Simulation summary

DFT-r2SCAN run on hexagonal lanthanum oxide (space group P-3m1, no. 164), S–vacancy pair moving on the O sublattice, q=0 (remark: only the highest hops were relaxed with spin polarisation) finished: barrier to migration along, but not necessarily only along, [1 1 0] = 2.73 eV